DFT results

Q: What does DFT (r2SCAN) give for a neutral vacant F site in F3V [Pm-3m] (32-atom supercell, F-rich conditions) (remark: doubtful)?
A: The defect formation energy is 4.80 eV.